Computed values

Cu4 Ni4 Rh1(001) surface (I4/mmm), film thickness 5.3 Å / HSE06 / net moment: 0.48 μB/atom
post-perovskite NaCoF3(110) surface, film thickness 5.7 Å / r2SCAN / net moment: 0.60 μB/atom
Al4 Fe5 Si1 (P4/mmm) / LDA+SOC / net moment: 0.20 μB/atom
Al2 Co3 Ti1 (P4/mmm) / PBEsol / net moment: 0.07 μB/atom
B4 Fe3(010) surface (Immm), film thickness 7.4 Å / HSE06 / net moment: 0.80 μB/atom
Hf1 Mn1 Sb2(10-10) surface (P-3m1), film thickness 6.9 Å / PBEsol / net moment: 0.89 μB/atom
NpO2 (Fm-3m) / HISS / net moment: 1.00 μB/atom
Fe1 Ga4 Rh5(110) surface (P4/mmm), film thickness 8.4 Å / AM05 / net moment: 0.42 μB/atom
Cu5Co2PtNi6 (Cm) / r2SCAN / net moment: 0.56 μB/atom
Eu1 F1 Sb1 Zn1, thin film exposing the (100) face, thickness ~8 Å, P replacing the outermost Sb atoms / HSE06 / net moment: 1.75 μB/atom
Fe4 Ni5(100) surface (I4/mmm), film thickness 15.0 Å / HISS / net moment: 1.86 μB/atom
Hf1 O4 V1(001) surface (P21/c), film thickness 4.9 Å / vdW-DF / net moment: 0.17 μB/atom
Fe4 Ni1, thin film exposing the (10-11) face, ~8 Å thick ({733} of the parent cubic lattice) / GAM / net moment: 2.40 μB/atom
Co1 Ni3 Pt3(010) surface (Imm2), film thickness 5.4 Å / r2SCAN / net moment: 0.84 μB/atom
Cu2 Dy1 Si2(100) surface (I4/mmm), film thickness 7.8 Å / PBEsol / net moment: 0.95 μB/atom
Cu1 F6 Pb1(11-20) surface (R-3), film thickness 10.8 Å / LDA (remark: doubtful: a missing or small moment may come from starting with too little spin, or none) / net moment: 0.00 μB/atom
Ir1 Np1 Sn1 (P-62m) / PBEsol+SOC / net moment: 0.98 μB/atom
Cu3 Ni1 Pt1(010) surface (Imm2), film thickness 3.5 Å / r2SCAN+rVV10 / net moment: 0.17 μB/atom
Ti2Co (I4/mmm) / BLYP / net moment: 0.06 μB/atom
Ag1 Cl6 K2 V1(10-10) surface (P-3m1), film thickness 17.8 Å / HSE06 / net moment: 0.20 μB/atom
Cu1 Ni3(100) surface (Imm2), film thickness 6.1 Å / r2SCAN / net moment: 0.53 μB/atom
Cu2FeAlO4 (P-3m1), (10-10) surface, 7.3 Å film / r2SCAN+rVV10 / net moment: 0.62 μB/atom
Au1 Cu1 Ni2(110) surface (P4mm), film thickness 3.8 Å / BEEF-vdW (remark: doubtful) / net moment: 0.26 μB/atom
Ge1 Ni5(110) surface (Cmme), film thickness 6.0 Å / BEEF-vdW / net moment: 0.25 μB/atom